Calculated properties

Formula, System, Functional, Remark, Intrinsic-atomic-orbital (IAO) charge of In (ground state) [e]
amorphous Al2O3 on amorphous InGaZnO4, In atom (bonded to 4 O at 2.08 to 2.29 Å and 1 In at 3.00 Å; 2.0 Å from the defect's centre; 6.0 Å into the amorphous InGaZnO4 from the interface) at an O vacancy (charge 0; 6.4 Å into the amorphous InGaZnO4 from the interface) in a stack, HSE06, one small model of the interface, 0.74
amorphous HfO2 on amorphous In3GaZn2O8, In atom (bonded to 7 O at 2.08 to 2.48 Å; 4.8 Å into the amorphous In3GaZn2O8 from the interface) in a stack, HSE06, one small model of the interface, 1.18
HfO2 on In-terminated InP(001), In atom (bonded to 3 O at 2.17 to 2.35 Å and 2 P at 2.54 to 2.55 Å; 0.6 Å into the InP from the interface) in a stack, HSE06, one small model of the interface, 0.81
amorphous Al2O3 on amorphous In3GaZn2O8, In atom (bonded to 5 O at 2.05 to 2.20 Å; 3.5 Å from the defect's centre; 6.6 Å into the amorphous In3GaZn2O8 from the interface) at an O vacancy with added 2 H (charge +4; 5.7 Å into the amorphous In3GaZn2O8 from the interface) in a stack, HSE06, one small model of the interface; includes a wider rearrangement of the stack; the passivant doesn't stay bonded at the defect; the defect has rebonded away from its first site, 1.21